First-principles data

cubic PbTiO3 in Pm-3m, #221, started as Pm-3m; GGA-PBEsol; total energy with respect to the P4mm structure: 18.23 meV per atom